First-principles data

a-In–Ga–Zn–O with cation ratio In:Ga:Zn = 10:1:1, In atom (bonded to 4 O and 1 H; to 5 O without the defect; 1.99 Å from the defect) at an O vacancy with one H 2.6 Å away (charge -1; as H on metal; the missing O was bonded to 3 In; the metals nearest to the vacant site are In at 1.9 Å, In at 2.2 Å, In at 2.3 Å, In at 2.9 Å and Zn at 3.2 Å); DFT-r2SCAN (remark: such values missed their lab check, which had only other elements; a learned potential made the glass; it may ionize in a larger cell; metals trap two of the electrons, and in HSE06 such forms are almost never as stable as charge +1); C_Q(¹¹⁵In): 130 MHz; EFG asymmetry parameter η: 0.88
tantalum aluminum carbide (Ta2AlC) (space group P63/mmc), hafnium diffusion by exchange with a vacancy, Hf substituting for Al together with an Al vacancy as the initial state, whose lowest-energy solute-vacancy complex places Hf on an Ta site; DFT-r2SCAN (remark: not checked against measurements; the host rearranges differently round the pair and the lone vacancy); solute–vacancy binding enthalpy at 0 K (positive when the pair is bound): 0.21 eV
a-In–Ga–Zn–O with cation ratio In:Ga:Zn = 1:3:6, O atom (bonded to 2 Ga and 2 Zn; 3.42 Å from the defect) at interstitial H (charge +1; as a hydroxyl; nearest metals Zn at 2.3 Å, Ga at 2.5 Å, Ga at 2.6 Å, Zn at 2.7 Å and Ga at 3.1 Å); HSE06 on r2SCAN geometries (remark: such values missed their lab check; a learned potential made the glass); oxygen-17 quadrupolar coupling C_Q: -2.38 MHz
H_i defect in amorphous In-Sn oxide, cation ratio In:Sn = 5:1, structure 1, 155 atoms per cell, EF = EC, μ = ½E(H2); DD-PBE0 (remark: a learned potential made the glass; not checked against measurements); defect formation energy at the lowest-energy site, q = +1: -1.51 eV; formation energy at the most stable site in charge state -1 (hydride only at charge -1): 0.97 eV
low-density amorphous InGaZnO4 (4.75 g/cm³), Zn atom (bonded to 4 O; 3.33 Å from the defect) at interstitial H (charge +1; as a hydroxyl; nearest metals Ga at 2.4 Å, Zn at 2.6 Å, In at 2.7 Å, Ga at 3.2 Å and Zn at 3.3 Å); HSE06 on r2SCAN geometries (remark: such values missed their lab check; a learned potential made the glass; includes a lasting rearrangement of the glass); C_Q (e²qQ/h) of ⁶⁷Zn: -15.1 MHz
low quartz (silicon(IV) oxide), sodium at an interstitial site complexed with substitutional boron on the silicon site, charge -1, spin 1/2, about C1 symmetry, nucleus: O with 2 Si at 1.62 to 1.63 Å, 3.26 Å from the atom with the most spin; PBEsol on HSE06 geometries (remark: this charge is never the stable one); Fermi contact hyperfine coupling a_iso of ¹⁷O: -25.4 MHz; electron–nuclear dipolar coupling constant T for ¹⁷O (A∥ = A_iso + 2T): -2.48 MHz; CQ(¹⁷O): -5.30 MHz; spin density integrated over the atom's Voronoi cell: 0.037 electrons
F2 on hydroxylated wurtzite ZnO (10-10) with 3.0 on-top OH, 3.0 bridging OH and 3.0 co-adsorbed H2O molecules per nm², coverage 0.75 per nm², reacted: split into OHF (with OH from the surface, unbound) and F (on Zn), 1 F-F bond opened; r2SCAN+rVV10 (remark: not checked against measurements; other products may be lower); reactive adsorption energy relative to the gas-phase molecule (negative = exothermic): -2.27 eV
niobium trialuminide (space group I4/mmm), substitutional titanium on the niobium site; PBEsol on r2SCAN geometries (remark: not checked against measurements); dissolution energy of Ti with elemental bulk Ti and Nb as reference states: 0.14 eV
Pca2_1 Hf0.5Zr0.5O2 (001) slab in vacuum (6 cation layers), P along c, Hf and Zr in alternate planes, 1×2 periodicity, 2 OH⁻ on the positive polar surface and 2 H⁺ on the negative polar surface, doping 2 In_Hf and 1 V_O per 53 Å², dopant sites in the top cation layer of the positive polar surface; r2SCAN+rVV10 (remark: not checked against measurements; includes a lasting rearrangement of the host); effective coordination number averaged over In sites: 4.7; avg. bond length (In): 2.128 Å; mean QTAIM charge of In: 1.92 e; shortest In–In distance: 3.61 Å; minimum In–oxygen vacancy separation: 2.20 Å; mean Δ(bond vector) far from dopants: 0.01 Å
Si on Ga's site with added H near the interface of pseudomorphic Al0.25Ga0.75N on GaN(0001), 4.2 Å into the Al0.25Ga0.75N from interface 1, the Ga face, (0001), of GaN against Al0.25Ga0.75N; TASK (remark: one site in one model; shallow levels aren't counted; the passivant doesn't stay bonded at the defect; its depth differs with its charge); preferred charge state in the p-type limit (Fermi level at the GaN VBM): 2 e; q (EF at GaN CBM): 0.00 e
NH2 adsorbed on Rh(211) precovered with 1.7 hfac per nm², 1.78 nm² cell, hfac: hexafluoroacetylacetonate; RPBE//rev-vdW-DF2 (remark: the same calculation in rev-vdW-DF2 missed its lab check on clean surfaces; the layer has a lower arrangement that the search missed; the search may have missed a lower arrangement of the layer; the clean surface's cell may differ in width); adsorption energy relative to that on the clean surface (positive = destabilized): -0.07 eV
a-In–Ga–Zn–O with cation ratio In:Ga:Zn = 1:2:1, O atom (bonded to 3 Ga; 2.72 Å from the defect) at an O vacancy holding two H (charge 0; as two H on metals; the missing O was bonded to 2 Ga and 1 Zn; nearest metals Ga at 1.7 Å, Zn at 2.6 Å, Ga at 2.6 Å, Ga at 3.1 Å and Ga at 3.1 Å); DFT-r2SCAN (remark: not checked against measurements; a learned potential made the glass; includes a lasting rearrangement of the glass; with the core hole its sign may differ); initial-state contribution to the O 1s binding energy shift from the average over O atoms in the defect-free film: 0.20 eV; ΔEB(O 1s, initial state) with respect to the same site in the defect-free cell: -0.07 eV
zinc-blende gallium monoarsenide, substitutional tungsten on the gallium site, charge +1, spin 1, about Td symmetry, nucleus: As with 4 Ga at 2.45 to 2.46 Å, 6.18 Å from the atom with the most spin, mean of 12 alike; PBEsol on HSE06 geometries; CQ(⁷⁵As): 11.8 MHz; spin density integrated over the atom's Voronoi cell: 0.004 electrons
rhombohedral YOF (space group R-3m), Rh on Y's site; DFT-HSE06; zero-phonon line for hole capture in charge state -2: 3.74 eV; reorganisation energy λ for hole capture by a centre of charge -2: 1.25 eV; average vibrational quantum for hole capture by a center of charge -2: 60 meV; Huang–Rhys factor S (lower bound, hole capture, q = -2): 20.9; classical hole capture barrier (q = -2): 1.25 eV; peak photon energy emitted if hole capture by the -2 charge state is radiative: 2.50 eV
4H-carborundum, carbon monovacancy complexed with substitutional sulfur on the carbon site, hexagonal–hexagonal C site pair, spin magnetic moment per defect of 1 μB at charge +1 and 0 μB at charge 0; DD-r2SCAN (remark: such barriers missed their lab check, and real ones can be far lower); electron capture barrier Eb (classical, CCD, initial charge state q = +1): 0.80 eV; Marcus-theory energy barrier to electron capture, initial charge +1: 0.55 eV; classical hole capture barrier at charge 0 from the configuration coordinate diagram: 2.00 eV; non-radiative hole-capture barrier by Marcus theory, starting from charge state 0: 0.68 eV
O-precovered Ru(0001) (0.25 ML, hcp sites, 2×2), C atom (bonded to 2 H, N and C; one of 2 alike) of intact adsorbed SiH3(NEt2), θ = 0.99 nm⁻²; r2SCAN ΔSCF on r2SCAN+rVV10 geometries (remark: not checked against measurements; at best metastable, as a reacted form is lower; the hole is probably overscreened in this small cell); core-level C 1s binding-energy shift (relative to C bonded to 2 H, N and C in gaseous SiH3(NEt2), after adding the adsorbate-free surface's work function): -0.55 eV; final-state (screening) part of the C 1s shift (relative to C bonded to 2 H, N and C in gaseous SiH3(NEt2), after adding the adsorbate-free surface's work function): -1.47 eV